According to PBEsol on HSE06 geometries, Nb<sub>i</sub> in silicon (charge 0, spin 1/2, about C3v symmetry, nucleus: Si with 4 Si at 2.36 Å, 5.93 Å from the atom with the most spin, mean of 3 alike) (remark: sensitive to the k-mesh) has a Voronoi spin population of the atom of 0.008 electrons.
According to LAK ΔSCF on r²SCAN geometries, a Ta atom (bonded to 5 C at 2.05 to 2.31 Å; in the electrode's outer plane) in a stack of TaC–monoclinic HfO<sub>2</sub>–TaC junction with all three layers (001)-oriented (remark: atoms' shifts narrowly missed their lab check; one small model of the interface) has a Fermi-referenced Ta 4f binding energy of the solid minus the vacuum-referenced value for TaF<sub>5</sub> gas of -12.10 eV and a ΔBE (Ta 4f, vs. electrode-interior mean) of -0.25 eV.
At the ωB97M(2)//PBE0-D3(BJ) level, the gas-phase reaction VO(OEt)3 → VO(OEt)2 + OEt (remark: not checked against measurements) shows a DH_298 (bond dissociation enthalpy) of 378.1 kJ mol⁻¹.
According to ωB97M-V/SMD//B3LYP-D4 with no outer waters, aqueous [Co(C6H5O7)(H2O)3]⁻ (octahedral, quartet, ligand bound by 1 alcohol OH and 2 carboxyl O, protonated at coordinated alcohol O; ligand, in any protonation state: citrate) has an orbital energy of the HOMO of -9.464 eV, a lowest unoccupied MO energy (orbital may be spatially diffuse) of 0.619 eV, a solvation energy from a continuum solvent model of -494.5 kJ mol⁻¹ and a dipole moment about the center of mass of 27.42 D.
At the PBE0-D3(BJ)//ωB97X-D3(BJ) level, the gas-phase dissociation AlBr3(OMe2) → AlBr2(OMe2) + Br (remark: not checked against measurements) shows a bond dissociation energy at 0 K of 4.44 eV.
According to DD-RSH-CAM, C on Zn's site in zinc-blende ZnSe (F-43m) (remark: this charge state isn't settled) has a minimum C–Se interatomic distance in charge state +2 of 2.02 Å, a distance of the C atom from the lattice site, charge +2 of 0.02 Å, a minimum C–Se interatomic distance in charge state +1 of 1.95 Å, a distance of the C atom from the lattice site, charge +1 of 0.42 Å, a minimum C–Se interatomic distance in charge state 0 of 2.19 Å and a distance of the C atom from the lattice site, charge 0 of 0.05 Å.
According to HSE06-D3(BJ)//r²SCAN+rVV10, the reaction H* + H* → H2(g) (recombinative desorption) at neighbouring atoms of two dimers in one row (Si-H and Si-H) on otherwise clean Si(001)-2×1 with one As atom substituted at the nearest equivalent top-layer site that is not bonded to the site (2.36 nm² cell) (remark: r2SCAN+rVV10 missed its lab check on barriers; a bare dimer is flat rather than buckled in some state) has an activation energy E<sub>a</sub> of 2.25 eV and an activation energy of the reverse reaction starting from the adsorbed products of 0.15 eV.
At the LAK on r²SCAN geometries level, an O atom (bonded to 4 In; 3.08 Å from the defect) at an O vacancy holding one H (charge +1; as H on metal; the missing O was bonded to 4 In; nearest metals In at 2.1 Å, In at 2.2 Å, In at 2.6 Å, In at 3.0 Å and In at 3.5 Å) in amorphous InZnO_x (In/Zn = 2/1) (remark: such values missed their lab check; a learned potential made the glass) shows a C_Q(¹⁷O) of 1.52 MHz.
According to PBEsol ΔSCF on r²SCAN+rVV10 geometries, a Cl atom (in Cl4Ta; bonded to Ta, and to Ir of the surface; Cl-Ta 2.56 Å, Cl-surface Ir 2.40 Å; one of 2 alike) of reacted TaCl5 (split into Cl4Ta (on Ir and O) and Cl (on Ir)) on Ir(111)-(2×2) with 0.25 ML of O in fcc sites (coverage 0.98 per nm²) (remark: its lab check passed, but had no case like this; other products may be lower) has a BE(Cl 2p3/2) relative to the Fermi edge with single-line experimental calibration of 198.17 eV.
According to HSE06 hybrid DFT, a vacancy of Si next to interstitial H in 4H-SiC (P63mc) (4H polytype, charge 0, spin 3/2, on the hexagonal site of Si, about C3v symmetry) (remark: a state with opposed spins is lower; not HSE06's ground state) has a net spin magnetization summed over all C sites of 2.75 electrons, a net spin magnetization summed over all H sites of 0.10 electrons and a net spin magnetization summed over all Si sites of 0.15 electrons.
At the transition-state theory on ωB97M-V//r²SCAN+rVV10 level, the reaction CH3O3S* + H2 → MeSO3H + H* at a full inhibitor layer of methanesulfonic acid (bound by MeSO3H + OH* → CH3SO3* + H2O; 3.4 per nm²) on non-crystalline SiO<sub>2</sub> with 4.1 surface OH groups per square nanometer (1.45 nm² cell, gas at 10 Pa) (remark: r2SCAN+rVV10 missed its lab check on layers' densities and losses; one patch of a glass that a learned potential made; the loss may only thin the layer; the slab has a lower form) shows a log10 of the net turnover frequency in s⁻¹ at 150 °C, neglecting competing reactions of -20.0, a log10 of the net turnover frequency in s⁻¹ at 250 °C, neglecting competing reactions of -15.8, a log10 of the net turnover frequency in s⁻¹ at 350 °C, neglecting competing reactions of -12.9 and a log10 of the net turnover frequency in s⁻¹ at 450 °C, neglecting competing reactions of -10.8.
According to RPBE on rescaled PBEsol geometries, the type-B ledge (close-packed, with a triangular microfacet as its riser) on the (111)-oriented surface of rhodium metal (Fm-3m) (unreconstructed, one layer high, from the vicinal (775) surface with terraces 14.6 Å wide) (remark: the same calculation in r2SCAN+rVV10 missed its lab check) has an E<sub>step</sub> per period along the step of 401 meV and a step energy per unit length of 147.5 meV/Å.
At the PBEsol ΔSCF on r²SCAN+rVV10 geometries level, an O atom (bonded to H and C, and to 2 Mo of the surface) of intact adsorbed iPrOH on Mo(110) (clean surface) (coverage 0.89 per nm²) shows a BE(O 1s) relative to the Fermi edge with single-line experimental calibration of 533.74 eV.
According to CCSD(T)//PBE0-D3(BJ), the gas-phase reaction Ir(EtCp)(cod) + NH3 → Ir(NH2)(cod) + EtCpH (cod: 1,5-cyclooctadiene) (remark: not checked against measurements; a species has a lower, rearranged form) has a reaction enthalpy at 298 K of 233.4 kJ mol⁻¹.
At the scalar-relativistic LDA level, the Sn + Tl system (two neutral atoms in free space) (lowest electronic state found, relative to the separate atoms) (remark: not checked against measurements) shows an interatomic potential at 0.9 Å of 537.4 eV, an interatomic potential at 1 Å of 342.0 eV and an interatomic potential at 1.1 Å of 219.7 eV.
According to r2SCAN meta-GGA, a Ta atom (bonded to 1 O at 2.04 Å and 5 N at 2.22 to 2.28 Å; in the electrode's outer plane) in a stack of amorphous Al2O3 between TaN(001) electrodes with 4.8 more O per nm² (remark: one small model of the interface; the stack has a lower, rebuilt form) has a ground-state Bader charge of Ta of 2.02 e.
According to harmonic transition-state theory on RPBE//rev-vdW-DF2, the reaction Ru(acac)2(CO)2* → Ru(acac)(CO)2* + acac* on Ru(0001) precovered with 7.5 H per nm² (1.59 nm² cell, acac: acetylacetonate) (remark: any barrier to entering the layer is left out; the saddle is mainly another motion than the bond's breaking; may be too fast, as any rise to the separated fragments isn't counted) has a decadic logarithm of the reactive sticking coefficient at 300 °C in the absence of blocking by the layer of -21.6.
According to PW6B95-D3(BJ)//ωB97X-D3(BJ), the pre-reactive complex in the gas-phase reaction of WCl<sub>5</sub> with HOSiH<sub>2</sub>OSiH<sub>2</sub>OH to give W(OSiH<sub>2</sub>OSiH<sub>2</sub>OH)Cl<sub>4</sub> and HCl (doublet; second reactant: a molecular model of a pair of neighbouring silanols; surface modeled: silica) (remark: not checked against measurements; strong spin-orbit coupling is left out) has a H<sub>rel</sub> (298 K, separated reactants as zero) of -83.1 kJ mol⁻¹.
At the r²SCAN+rVV10 level, the reaction Zr-O + HCl → Zr-Cl + H-O of one molecule with one Zr-O bond in ZrO<sub>2</sub> in the amorphous state (at one 2.02 Å bond picked as typical, with the attacked Zr bonded to 7 O, and the leaving O to 3 Zr at angles of 107° and 145° to the bond, in the product) (remark: a learned potential made the glass; other bonds change too; the molecule falls apart with no barrier; the attacked bond doesn't fully break) shows a net charge on the attacked Zr by Bader partitioning of 2.64 e, a Bader charge of the leaving oxygen of -1.32 e, a net Bader charge on the reacting molecule's Cl of -0.70 e and a Bader charge of the transferred hydrogen of 0.64 e.
At the r²SCAN+rVV10//rev-vdW-DF2 level, the dissociation of Rh(CH<sub>3</sub>C(CH<sub>2</sub>)CH<sub>3</sub>)(CO)<sub>2</sub>* into Rh(CO)<sub>2</sub>* and CH<sub>3</sub>C(CH<sub>2</sub>)CH<sub>3</sub>* on Al/Rh-terminated RhAl(110) (remark: this method puts whole depositions too far uphill) shows a ΔE of reaction with adsorbates at infinite separation of 0.14 eV.
According to rev-vdW-DF2//r²SCAN+rVV10, AlMe2(OiPr) adsorbed on bare Si0.5Ge0.5(100), with buckled dimers (p(2×2)) (coverage 0.82 per nm², intact) (remark: the same calculation in r2SCAN+rVV10 missed its lab check; one random arrangement of the alloy; counts from the monomer, though the vapour can be largely dimers; at best metastable, as a reacted form is lower in r2SCAN+rVV10) has an adsorption energy, negative when adsorption is favourable of -2.20 eV.
According to r²SCAN+rVV10, a slab model of the tetragonal HfO<sub>2</sub> (110) surface (P42/nmc, free-standing, 8 cation layers) (indexed on a 3.6 × 3.6 × 5.2 Å cell, bare) (remark: not checked against measurements) has a bulk energy difference ΔE, parent phase minus monoclinic (P21/c) phase of 127.8 meV per cation.
According to rev-vdW-DF2, a 6-atom Cu cluster on the β-Si<sub>3</sub>N<sub>4</sub>(10-10) surface with NH<sub>2</sub> and NH groups at 4.5 and 4.5 per nm², respectively (lowest form found, unreacted with the surface) (remark: the same calculation in r2SCAN+rVV10 missed its lab check; may include a change of the surface itself) has a binding energy per atom relative to isolated adatoms (positive = bound) of 1.32 eV and an E<sub>detach</sub> (one atom to an isolated adatom) of 1.88 eV.
According to DFT (PBEsol), perovskite-phase SrZrO<sub>3</sub> ((111) film at +2% biaxial strain, space group P21/c, pseudocubic axes a ≤ b ≤ c) (remark: the same calculation in r2SCAN+rVV10 missed its lab check; r2SCAN+rVV10 missed a lab check of how strain shifts anatase's soft mode) has a frequency of the soft mode polarized along a of 131 cm^-1, a soft-mode frequency along the b axis of 131 cm^-1, a frequency of the soft mode polarized along c of 107 cm^-1, a soft-mode fraction of the ionic dielectric tensor component ε<sub>ion</sub>,aa of 0.14, a b-axis soft-mode contribution normalized to the b-axis ionic dielectric constant of 0.14 and a relative weight of the soft mode in the phonon part of the permittivity (E ∥ c) of 0.40.
At the B3LYP-D4/C-PCM level, the intermediate in the aqueous cleavage of the Ge-H bond of Ge(SiH3)F2-H (a cluster model of SiGe) by F⁻ (3 further explicit waters, etchant at 1 mol/L, associative path; at this point: adduct) shows an interatomic distance r(Ge-H) for the bond to the departing group of 1.531 Å.
According to LAK on r²SCAN geometries, an O atom (bonded to 1 Ga and 2 Zn at 1.80 to 1.93 Å) in a-InGaZnO<sub>4</sub> (cooling rate 270 K/ps) (defect-free, quenched sample 7) (remark: such values missed their lab check; a learned potential made the glass) has a C_Q(¹⁷O) of 5.16 MHz.
At the r²SCAN+rVV10 level, a 2-atom Ta cluster on bare NiSi(010), in the setting Pnma, whose b is the shortest axis (lowest form found, including any reaction with the surface) (remark: this method missed its lab check; may include a change of the surface itself; it reacts with the surface, and a lower structure may well be missing; the thin slab distorts; the surface is metastable, as it has a lower form) shows a binding energy per atom relative to isolated adatoms (positive = bound) of 0.13 eV, a ΔE per atom relative to bulk metal of 0.38 eV and an average energy per atom needed to remove all atoms of the cluster from the surface to vacuum as free atoms of 7.92 eV.
According to HSE06-D3(BJ)//r²SCAN+rVV10, the reaction Mo(CO)6 → Mo(CO)5* + CO at a full inhibitor layer of bis(dimethylamino)dimethylsilane (bound by SiMe2(NMe2)2 + H* → SiC4H12N* + C2H7N; 1.8 per nm²), less one molecule per cell, on non-crystalline Al<sub>2</sub>O<sub>3</sub> with 7.2 surface OH groups per square nanometer (1.11 nm² cell) (remark: not checked against measurements; one patch of a glass that a learned potential made; the slab has a lower form) has a reaction energy from the separated reactants to the adsorbed products of -0.48 eV and a net reaction energy with reactants and products at infinite separation of -0.23 eV.
At the LAK on r²SCAN geometries level, an O atom (neighbours In at 2.04 Å (which has 5 O), In at 2.14 Å (5 O), In at 2.18 Å (5 O), In at 2.19 Å (6 O); 3.24 Å from the defect) at an O vacancy holding one H (charge +1; as H on metal; the missing O was bonded to 3 In; nearest metals In at 2.0 Å, In at 2.2 Å, In at 2.5 Å, In at 3.2 Å and In at 3.7 Å) in In<sub>2</sub>O<sub>3</sub> in the amorphous state (remark: such values missed their lab check; a learned potential made the glass; the sign means little, as η is near 1) shows a C_Q(¹⁷O) of 1.61 MHz and an EFG asymmetry parameter η of 0.95.
According to r²SCAN ΔSCF on r²SCAN+rVV10 geometries, a C atom (in CH3; bonded to 3 H, and to Ge of the surface) of reacted AlMe3 (split into C2H6Al (on Ge) and CH3 (on Ge)) on p(2×2) asymmetric-dimer reconstruction of clean Ge(100) (coverage 0.78 per nm²) (remark: not checked against measurements; other products may be lower) has a C 1s core-level shift with respect to C bound to 3 H and Al in gaseous TMA of -0.88 eV, an initial-state contribution to the C 1s core-level shift relative to C bonded to 3 H and Al in gas-phase AlMe3 of 1.37 eV and a final-state (screening) part of the C 1s shift (relative to C bonded to 3 H and Al in gaseous AlMe3) of -2.25 eV.
At the r2SCAN meta-GGA level, N at the coincidence interface of Ru(0001) with O-terminated α-quartz SiO2(0001) (one solute atom per 0.82 nm², matched at 13:4 surface cells, rotated by 13.9°, SiO2 strained by -0.9% and -0.9%) (remark: this method missed its lab check; an idealized interface, with no sites tried inside the SiO2; the fracture surfaces are metastable; the bare oxygen-rich face may have a lower form) shows a Rice-Wang embrittlement energy per solute atom, signed negative for embrittlers and positive for cohesion enhancers, solute ending up on the Ru fracture surface of -1.19 eV and a ΔW<sub>sep</sub> (solute on the Ru fracture surface) of -0.23 J m-2.
According to ωB97M-V//ωB97X-D3(BJ), the gas-phase oxidative addition Rh(acac)(cod) + SiH4 → RhH(SiH3)(acac)(cod) (acac: acetylacetonate, cod: 1,5-cyclooctadiene) (remark: this method missed its lab check on transition metals' reaction enthalpies; a species has a lower, rearranged form) has an enthalpy of reaction at 298 K of 7.8 kJ mol⁻¹, a Δ<sub>r</sub>G(100 °C, 1 bar) of 58.8 kJ mol⁻¹, a Δ<sub>r</sub>G(200 °C, 1 bar) of 73.0 kJ mol⁻¹, a Δ<sub>r</sub>G(300 °C, 1 bar) of 87.1 kJ mol⁻¹ and a Δ<sub>r</sub>G(400 °C, 1 bar) of 101.0 kJ mol⁻¹.